DFT results

## splitting of CH2CCCCH* into CH2CCC* + CH* on the mixed cobalt/silicon-terminated CoSi2(110) surface
rev-vdW-DF2 results
remark: the surface itself rearranges
C-C distance in the transition state (breaking bond): 2.39 Å
magnitude of the transition state's imaginary frequency (rigid slab): 193 cm-1
net Bader charge on the adsorbate in the transition state: -3.25 e
zero-point correction to the forward barrier: -0.09 eV

## surface reaction CCH2CHCCCHCHC_ads → CCH2CHCC_ads + CHCHC_ads over Ir(100)
rev-vdW-DF2 results
C-C distance in the transition state (breaking bond): 2.23 Å
magnitude of the transition state's imaginary frequency (rigid slab): 211 cm-1
net Bader charge on the adsorbate in the transition state: -0.97 e
zero-point correction to the forward barrier: -0.09 eV